Calculated properties

At the HSE06 level, SnCa2S in #166 shows a computed band gap with spin-orbit coupling of 0.00 eV.

At the r²SCAN level, Pt4NiCo in #123 shows a computed band gap with spin-orbit coupling of 0.00 eV.

According to HSE06, AuPtSb in #12 has a computed band gap with spin-orbit coupling of 0.00 eV.

According to r²SCAN, BaAu3Ga4 in P4/mmm has a computed band gap with spin-orbit coupling of 0.00 eV.

According to r2SCAN+rVV10, PuCCl in #12 has a computed band gap with spin-orbit coupling of 0.11 eV.

According to r²SCAN, Ga3CoHf3Ge2 in #189 has a computed band gap with spin-orbit coupling of 0.00 eV.

According to r²SCAN, In2Pt3As in #63 has a computed band gap with spin-orbit coupling of 0.00 eV.

According to HSE06, Sn3CrBa4O12 in #229 has a computed band gap with spin-orbit coupling of 2.31 eV.

According to HSE06, Hf7CeO16 in #1 has a computed band gap with spin-orbit coupling of 3.56 eV.

At the r2SCAN+rVV10 level, ZrRhTe2 in #14 shows a computed band gap with spin-orbit coupling of 0.00 eV.

According to r²SCAN, Ir3Pu5 in #140 has a computed band gap with spin-orbit coupling of 0.00 eV.

According to r²SCAN, Au2Ag3Ge in #74 has a computed band gap with spin-orbit coupling of 0.00 eV.

According to r²SCAN, Ir3Zr2Si5 in #72 has a computed band gap with spin-orbit coupling of 0.00 eV.

At the r²SCAN level, RhHf2 in #227 shows a computed band gap with spin-orbit coupling of 0.00 eV. In the lab, RhHf2 (Fd-3m) shows a band gap of 0 eV (Ti2Ni type, a metal, no gap).

At the r²SCAN level, PtNi2Ti3 in #10 shows a computed band gap with spin-orbit coupling of 0.00 eV.

According to r2SCAN+rVV10, YbCa2SrSb2O in #107 has a computed band gap with spin-orbit coupling of 0.00 eV.

According to r²SCAN, Pt4RhHf in #12 has a computed band gap with spin-orbit coupling of 0.00 eV.

At the r²SCAN level, PtScSi in #62 shows a computed band gap with spin-orbit coupling of 0.00 eV.

At the r²SCAN level, Pt3Zr2 in #63 shows a computed band gap with spin-orbit coupling of 0.00 eV.

According to r²SCAN, Au3Er in #59 (remark: 4f levels left out) has a computed band gap with spin-orbit coupling of 0.00 eV.

According to HSE06, Au2TeS in #8 has a computed band gap with spin-orbit coupling of 0.00 eV.

At the r²SCAN level, Hf3Co2RhAl3 in P-62m shows a computed band gap with spin-orbit coupling of 0.00 eV.

According to r2SCAN+U, MnAc2LiO6 in #225 has a computed band gap with spin-orbit coupling of 0.00 eV.

According to r²SCAN, Ti6IrCu in I4/mmm has a computed band gap with spin-orbit coupling of 0.00 eV.